1. ordered In0.25Ga0.75Se0.75S0.25 [R3m], neutral Ga-on-Se antisite defect (Ga_Se) (site 1 of 3), 32 atoms per supercell: mBEEF (remark: doubtful: the moment doesn't fit the electron count, so bands are partly filled on this k-mesh) net spin moment of the cell 0.778 μB, largest spin moment on one atom 0.168 μB
2. PbSnS2 (lead tin sulfide) [R-3m], neutral Pb-on-S antisite defect (Pb_S) (next to 6 Pb), 32 atoms per supercell: r²SCAN (remark: doubtful) net spin moment of the cell 0.415 μB, largest spin moment on one atom 0.055 μB
3. Na2Ba2UO2S4 [P-1], Cd-for-Na substitution (Cd_Na), x_Cd = 25%: PBEsol+U net spin moment of the cell 1 μB, largest spin moment on one atom 1.094 μB
4. intermetallic Mn2CoAl [F-43m], Ge-for-Mn substitution (Ge_Mn) (next to 4 Co and 4 Mn), 1 in every 16 substituted: r²SCAN net spin moment of the cell 61 μB, largest spin moment on one atom 3.674 μB
5. Na2AgTlF6 (sodium silver thallium fluoride) [R3], Pb-for-Tl substitution (Pb_Tl), 1 in every 4 substituted: DFT-LDA net spin moment of the cell 1 μB, largest spin moment on one atom 0.204 μB
6. SrCuO6I [P312], neutral H at an interstitial site (H_i), 27 atoms per supercell: GGA-PBEsol (remark: doubtful: two programs disagree under PBEsol) net spin moment of the cell 5 μB, largest spin moment on one atom 0.898 μB
7. RbCuC2 (rubidium copper carbide) [P4_2/mmc], B-for-C substitution (B_C), 1 in every 16 substituted: r²SCAN net spin moment of the cell 1 μB, largest spin moment on one atom 0.184 μB
8. epsilon-indium(II) selenide, Fe-for-Se substitution (Fe_Se) (site 1 of 2), 1 in every 16 substituted: DFT-LDA net spin moment of the cell 2.018 μB, largest spin moment on one atom 2.534 μB